Computed values

We ran EAM (force field) on CoNi3Al4 (Im-3m) and found that its ΔE_mix vs. Pm-3m NiAl and Pm-3m CoAl is 22.36 meV atom⁻¹.